As2C2Ti3Zr [P3m1], in the Ti3TaC2As2 lattice; HSE06; average DOS within approximately ±0.2 eV of the Fermi level 0.506 states/eV per atom